Formula; Symmetry; System; Theory; Remark; Result; measured
vacancy (CN = 4 site) neighboring Y (HfO2 host, Δμ(O) = −4.5 eV); -; -; r²SCAN (Freysoldt); Fermi level 2 eV below the conduction edge; formation energy (E_form) 2.62 eV; -
CaAcAgSi2; Cmcm; -; r2SCAN; -; calculated band-gap energy 0.00 eV; -
CdCl2; P4/nmm; -; HSE06+D3; -; formation enthalpy -1.16 eV/atom; CdCl2 (R-3m): formation enthalpy = -391.5 kJ/mol (298 K)
Ca2CuAsF2; P63/mmc; -; a learned potential, on slabs that it relaxed and DFT didn't; -; "area-weighted surface energy of the Wulff shape (MLIP-relaxed slabs, no DFT relaxation) 0.77 J/m2; surface area share of the dominant form in the equilibrium morphology (slabs relaxed by ML potential, not DFT) 38 %; Wulff shape flatness (MLIP-relaxed slabs, no DFT relaxation) 1.14; Wulff shape elongation (MLIP-relaxed slabs, no DFT relaxation) 1; sphericity of the equilibrium crystal shape from slabs relaxed with a machine-learning potential rather than DFT 0.93"; -
Pt2In3(01-11); P-3m1; -; PBE; -; vacuum work function 4.15 eV; -
PdAg10Sb; C2/m; -; PBEsol; -; calculated band-gap energy 0.00 eV; -
bismuthinite (bismuth sulfide); Pnma; point defect H_i; r²SCAN+rVV10, against HSE06's band edges; -; "donor transition level below the conduction band minimum 0.29 eV; interstitial hydrogen acceptor energy E_A − E_V 1.69 eV; trap depth of the deepest defect level, relative to the nearest band edge 0.29 eV"; -
Zr2Ir; I4/mmm; -; PBE; -; net magnetic moment μ 0.00 μ_B/atom; -